Calculated properties

compound	space group	method	formation enthalpy [eV atom⁻¹]
Sc2CuPdAl2	C2/m	HSE06 hybrid DFT	-0.70
orthorhombic Pd3S	Cmcm	HSE06 hybrid DFT	-0.40